Computed values

crystal & case & method & remark & bond strength (BDE, 0 K) [eV] \\
\hline
removal of one fluorine atom from an isolated CF$_3$CHO molecule to leave CF$_2$CHO & parent molecule: trifluoroacetaldehyde & PBE0-D3(BJ)//ωB97X-D3(BJ) & not checked against measurements & 4.59 \\
gas-phase dissociation ZnMe(CH2Ph) → Zn(CH2Ph) + CH3 & - & ωB97M-V//ωB97X-D3(BJ) & not checked against measurements & 3.09 \\